r2SCAN predicts that Cu incorporated on the Ga sublattice (CuGa) in zinc-blende GaSb (F-43m, cubic) (net charge -2 e) (remark: such values missed their lab check, which had only other elements; one k-point can split like atoms by about 0.3 eV) has an initial-state chemical shift of the Sb 3d binding energy with respect to the defect-free host, averaged over 4 atoms located 2.5 Å from the center of the defect of -0.76 eV and an initial-state chemical shift of the Ga 2p binding energy with respect to the defect-free host, averaged over 12 atoms located 4.3 Å from the center of the defect of -0.46 eV.
transition-state theory on ωB97M-V//r2SCAN+rVV10 predicts that the ligand transfer F* + SnCl4 → Cl* + SnFCl3, which hands Cl to a top Si atom (originally bonded to 3 O and 1 F) on α-cristobalite SiO2(101), θ(F) = 4.9 nm⁻² (periodic surface cell, 1.63 nm² in area) (remark: r2SCAN+rVV10 missed its lab check on barriers) has a log10 of the rate per vacant site in s⁻¹ for barrier crossing from the gas phase, 1 Torr and 150 °C of -14.4, a log10 of the rate per vacant site in s⁻¹ for barrier crossing from the gas phase, 1 Torr and 250 °C of -11.6, a log10 of the rate per vacant site in s⁻¹ for barrier crossing from the gas phase, 1 Torr and 350 °C of -9.6, a log10 of the unimolecular rate constant in s⁻¹ at 150 °C, adsorbed state to transition state of -7.1, a log10 of the unimolecular rate constant in s⁻¹ at 250 °C, adsorbed state to transition state of -3.6 and a log10 of the unimolecular rate constant in s⁻¹ at 350 °C, adsorbed state to transition state of -1.2.
optB88-vdW//rev-vdW-DF2 predicts that CHCHNH adsorbed on the (10-11) facet of Ni2Al3 with Al as the terminating layer (remark: the same calculation in rev-vdW-DF2 missed its lab check) has a formation energy E_f with respect to gaseous CH4, NH3 and H2 of 0.76 eV.
ωB97M-V/SMD//B3LYP-D4 with 12 explicit outer waters and a learned potential's vibrations gives the aqueous conversion of [Cu(C4H2O4)(H2O)3]⁻ (tetrahedral, singlet, ligand bound by 1 carboxyl O) to [Cu(C4H2O4)(H2O)]⁻ (T-shaped, singlet, ligand bound by 2 carboxyl O) (balanced by liquid water; ligand, in any protonation state: maleate) (remark: not checked against measurements; unsure by about 10 kJ/mol) a standard Gibbs energy change (ΔG°, 25 °C) of 20.0 kJ/mol.
ωB97M-V/C-PCM//B3LYP-D4 gives Ge(GeH3)(SiH3)(OH)-GeH3 as a SiGe cluster model, Ge-Ge bond oxidized by CH3CO3H(aq) (concerted oxidation with 3 additional explicit waters, etchant concentration 1 mol L⁻¹) (remark: this method missed its lab check; the change with temperature is unreliable; ωB97M-V's barriers for Ge and SiGe are far above those from measured etch rates) a log10 of the pseudo-first-order Eyring rate constant per bond in s⁻¹ at 80 °C and 1 mol/L etchant of -7.5.
BEEF-vdW on rev-vdW-DF2 geometries gives an ordered monolayer of the carboxylic acid C8H8O2 (R-COOH → RCOO* + ½ H2, R = benzyl) on bare TiN(100) surface (Γ = 3.74 molecules nm⁻², 1/cell) (remark: this kind of calculation missed its lab check; such changes were mostly too negative) a work function shift relative to the uncoated surface of 0.52 eV.
rev-vdW-DF2 gives an ordered monolayer of the amine C6H7N (R-NH2 → RNH2*, R = phenyl) on bare AlN(10-10) surface (Γ = 2.59 molecules nm⁻², 2/cell) (remark: this kind of calculation missed its lab check; such changes were mostly too negative; protons moved, so the layer isn't quite the equation's product) a change in work function after coating, taken as the vacuum-level step with band bending neglected of -0.84 eV.
r2SCAN+rVV10 gives a single O adatom on monolayer 1T-HfS2 (remark: this method missed its lab check on barriers; the adatom is metastable, as it's lower once it enters or rearranges the surface; it may sink or react before it hops) an Ed (hopping, easiest direction) of 1.544 eV.
PBEsol ΔSCF on r2SCAN+rVV10 geometries gives an F atom (bonded to C; one of 3 alike) of intact adsorbed CF3I on uncovered (111) face of copper (areal coverage of 1.14 per square nanometer) (remark: not checked against measurements; a charge-transfer final state, so the main line may lie higher) a ΔBE(F 1s) vs. F bonded to C in CF3I(g) (adsorbate-free surface work function Φ added) of -2.06 eV.
ωB97M-V//ωB97X-D3(BJ) predicts that the gas-phase reaction Hf(N(CH3)2)3Cp + cyclo[NHSiH2NHSiH2] → Hf(NHSiH2NHSiH2(cyclo[CHCHCHCHCH]))(N(CH3)2)3 (second reactant: a molecular model of a silazane ring of two Si; surface modeled: silicon nitride) (remark: not checked against measurements; another of the model's groups binds in the highest saddle, which may lie too low; a structure keeps a stray imaginary mode; part of the path wasn't followed, so the barrier may be higher) has a Δ‡H at 298 K (singlet PES, referenced to separated reactants) of 66.2 kJ/mol.
LAK on r2SCAN geometries predicts that the R3m phase of InGaZnO4 with tantalum impurities occupying 4% of the indium lattice sites (4.9×10²⁰ per cm³) (layered Ga/Zn ordering, periodically repeated neutral impurities, r2SCAN lattice of the pure host crystal, spin-orbit coupling not included) (remark: the same calculation in HSE06 missed its lab check; the Fermi level is uncertain) has an EF relative to the VB edge of 2.992 eV and a doping-induced increase in optical bandgap of 1.024 eV.
RPBE//r2SCAN+rVV10 predicts that the reaction O-H* + GaEt3 → O-GaEt2* + C2H6 (first ligand exchange) on hydroxylated wurtzite ZnO(0001) with 5.6 bridging OH/nm² (slab model with a 1.08 nm² lateral cell) (remark: r2SCAN+rVV10 missed its lab check on barriers; the polar slab has an unscreened field) has an apparent activation energy (TS relative to the separated reactants) of 0.54 eV and a backward barrier, largest climb from a minimum to a saddle of 1.50 eV.
r2SCAN gives an O atom (bonded to 2 In and 1 Zn; 3.33 Å from the defect) at interstitial H (charge -1; as a hydroxyl; nearest metals Zn at 2.5 Å, Zn at 2.6 Å, Zn at 2.7 Å, Zn at 2.8 Å and Zn at 2.9 Å) in amorphous In-Zn oxide (In:Zn = 1:2) (remark: not checked against measurements; a learned potential made the glass; it may ionize in a larger cell; metals trap two of the electrons, and in HSE06 such forms are almost never as stable as charge +1; includes a lasting rearrangement of the glass; without the cell's charged background, about 0.2 eV higher per unit of positive charge; with the core hole its sign may differ) an initial-state O 1s core-level binding energy shift relative to the O average in the defect-free film of -0.41 eV and an initial-state O 1s core-level binding energy shift relative to the same atom in the defect-free structure of -0.25 eV.
RPBE//rev-vdW-DF2 predicts that Al(dmap)Cl adsorbed on Al/Cu-terminated η2-CuAl(001) (axes b < c < a) (dmap: 1-dimethylamino-2-propoxide) (remark: the same calculation in rev-vdW-DF2 missed its lab check) has an E_f vs. Al(s), CH4(g), H2O(g), NH3(g), HCl(g) and H2(g) of 2.83 eV.
r2SCAN gives Hf at the Mo(110)/TiN(001) coincidence interface (solute on the most open Mo site, one per 0.84 nm², 12:10 cell match, 26.2° rotation, TiN strain -1.9% and -4.1%) (remark: not checked against measurements; an idealized interface, with no sites tried inside the TiN) a segregation energy ΔE_seg from a bulk Mo substitutional site (negative if bound) of -0.45 eV.
r2SCAN molecular dynamics predicts that the recoil ejection of O from the surface of bare bixbyite Y2O3(111) (kick 25° from the outward normal at a random open azimuth to the O atom, which has 3 O-Y bonds to the surface and is outermost, 1.94 nm² cell at 0 K, one trajectory after a recoil of 12.43 eV) has a PE gain (t = 52.48 fs) of 8.25 eV and a PE gain (t = 64.73 fs) of 8.51 eV.
HISS gives a Ge dangling bond backed by two Si and one Ge near the interface of SiO2 on relaxed Si0.25Ge0.75(001) (0.9 Å into the Si0.25Ge0.75 from interface 1, total charge 0, reaction: Ge-H + HF → Ge-F + H2) (remark: one path at one site in one model; an end point may not be fully relaxed; not checked against measurements) an initial-state energy relative to the isolated neutral passivated site and gas-phase HF of -0.15 eV, an energy of the transition state with respect to a lone neutral passivated site and a free HF molecule of 1.88 eV, an energy of the final state with respect to the neutral passivated site alone and a free HF molecule of 0.80 eV and a ΔE of reaction, isolated reactants to isolated products of -0.19 eV.
r2SCAN with half a core hole gives an O atom (neighbours Ga at 1.81 Å (which has 4 O), Ga at 1.81 Å (4 O), Zn at 2.07 Å (4 O); 3.29 Å from the defect) at an O vacancy (charge +2; the missing O was bonded to 2 Ga and 1 Zn; nearest metals Ga at 1.6 Å, Ga at 2.0 Å, Zn at 2.0 Å, Zn at 3.0 Å and Zn at 3.4 Å) in amorphous gallium-zinc oxide (1:1 Ga:Zn) (remark: such values missed their lab check; a learned potential made the glass; includes a lasting rearrangement of the glass) an oxygen K-edge absorption threshold shift ΔE relative to the same atom in the absence of the defect of -0.04 eV and a ΔE_centroid (O K-edge XAS, relative to the same atom without the defect) of 0.36 eV.
r2SCAN predicts that diffusion of the interstitial F along the (011) twin boundary in MnP-type NiSi (remark: not checked against measurements; some host atoms leave their sites in the lowest form; a path might leave an antisite behind) has an excess migration barrier over bulk for the easiest direction of 0.04 eV and a migration barrier in the easiest direction minus the bulk's, plus the segregation energy of -0.54 eV.
r2SCAN predicts that an In atom (bonded to 5 O; 3.19 Å from the defect) at interstitial H (charge +1; as a hydroxyl; nearest metals Ga at 2.5 Å, In at 2.6 Å, Ga at 2.7 Å, Ga at 2.8 Å and In at 3.2 Å) in amorphous indium-gallium oxide (1:2 In:Ga) (remark: such values missed their lab check, which had only other elements; a learned potential made the glass) has a ¹¹⁵In quadrupolar coupling constant C_Q of 210 MHz and a ηQ of 0.75.
CCSD(T)//ωB97X-D3(BJ) gives the gas-phase proton-transfer reaction AlH(CH3)Cl + HCl → AlHCl2 + CH4 (remark: the same calculation in ωB97M-V missed its lab check on activation energies) a Δ‡H at 298 K (singlet PES, referenced to separated reactants) of 13.4 kJ/mol.
DD-RSH-CAM gives I incorporated on the Se sublattice (ISe) in tetragonal ordered Mg0.5Zn0.5Se (P-4m2, tetragonal) (ordered alloy) (remark: this method missed its lab check) a most positive stable charge of 1 e and a q_min (lowest stable charge state) of 0.00 e.
LDA gives Ho-substituted m-phase ZrO2 (P21/c) with a Ho cation fraction of 18.8% and a compensating O-vacancy fraction of 4.69% (stress-free, Zr26Ho6O61 SQS supercell, one configuration) (remark: not checked against measurements) a shortest axis of the pseudocubic unit cell of 5.155 angstrom, a pseudocubic lattice parameter bpc, with apc ≤ bpc ≤ cpc of 5.187 angstrom and a largest of the three pseudocubic cell lengths of 5.282 angstrom.
PBE0-D3(BJ) on r2SCAN+rVV10 geometries gives one triplet O2 molecule in TiSi2O6 (amorphous) (site of lowest insertion energy in one supercell, nearest atom of the unperturbed glass 3.11 Å from its center, tightest contact O–O 3.11 Å) (remark: not checked against measurements; a learned potential made the glass; the search can miss sites where the gas takes an electron or reacts) a ΔE_sol (free gas → dissolved state, negative if exothermic) of -0.26 eV.
optB88-vdW//rev-vdW-DF2 gives CHOH* → HCO* + H* on Si-terminated ZrSi2(021) (c < a < b) (remark: the same calculation in rev-vdW-DF2 missed its lab check) an activation energy from the adsorbed reactant of 0.49 eV.
ωB97X-D3(BJ) gives the gas-phase transition state for the protolysis WOF4 + HN(CH3)2 → WO(N(CH3)2)F3 + HF (reaction path with spin multiplicity 1) an imaginary frequency ν‡ (absolute value) of 62 cm^-1 and a Hirshfeld fragment charge (first reactant) of -0.16 e.
r2SCAN+rVV10 gives RuCp2 adsorbate on the bare Rh(111) surface (molecular adsorption, coverage 1.01 nm⁻²) (remark: partly dissociated, with a bond stretched by over 18%; at best metastable, as a reacted form is lower in r2SCAN+rVV10) a largest-magnitude change in Ru-C bond length on adsorption (signed) of 2.121 angstrom, a largest change in carbon-carbon bond length on adsorption of 0.072 angstrom and a largest-magnitude change in C-H bond length on adsorption (signed) of 0.017 angstrom.
r2SCAN ΔSCF on r2SCAN+rVV10 geometries predicts that a C atom (bonded to N and 3 C; one of 2 alike) of intact adsorbed W(NtBu)2(NMe2)2 on uncovered (111) face of iridium (areal coverage of 0.63 per square nanometer) (remark: not checked against measurements; a charge-transfer final state, so the main line may lie higher) has a core-level C 1s binding-energy shift (relative to C bonded to N and 3 C in gaseous W(NtBu)2(NMe2)2, after adding the adsorbate-free surface's work function) of 0.67 eV and a final-state (screening) part of the C 1s shift (relative to C bonded to N and 3 C in gaseous W(NtBu)2(NMe2)2, after adding the adsorbate-free surface's work function) of -1.32 eV.
ωB97X-D3(BJ) predicts that the reactant complex of the gas-phase protolysis Nb(NH2)3F2 + NH3 → Nb(NH2)4F + HF (singlet) has a H-F bond distance (bond that forms during the reaction) of 2.33 angstrom and a H-F Mayer bond order (bond formed by the reaction) of 0.00.
HSE06 gives interstitial hydrogen close to the interface between pseudomorphic In0.5Ga0.5As and InP(001) (1.1 Å into the InP from interface 1, bonded to 1 P at charge +1, bonded to 2 In at charge -1, Fermi level at the VBM of In0.5Ga0.5As, against H2 molecules) (remark: one site in one model; not checked against measurements) a formation energy of the 0 charge state of 1.66 eV and a formation energy of the -1 charge state of 2.16 eV.
HISS predicts that Pt incorporated on the Ti sublattice (PtTi) in rutile (TiO2) (net magnetization 1 μB (q = -1), 0 μB (q = -2)) (remark: the spin is unsure; depends on the cell's size) has a mass-weighted displacement ΔQ between charge states -1 and -2 of 0.81 amu^½ Å and a peak atomic displacement for the -1/-2 charge-state pair of 0.07 angstrom.
r2SCAN+rVV10 predicts that the reaction Si-H* + Y(MeCp)3 → Si-Y(MeCp)2* + MeCpH (ligand exchange on a hydrogen-ended surface) on Si(100)-(2×1) with a monolayer of hydrogen (one H on every dimerized Si) (simulation box cross-sectional area: 1.18 nm2) has a ZPVE correction to ΔE‡ referenced to the adsorbed reactants of -0.02 eV, a ΔZPE (separated reactants → transition state) of -0.03 eV, a zero-point energy correction to the adsorption energy before reaction of -0.01 eV and a ZPE correction to the reaction energy from separated reactants to separated products of 0.02 eV.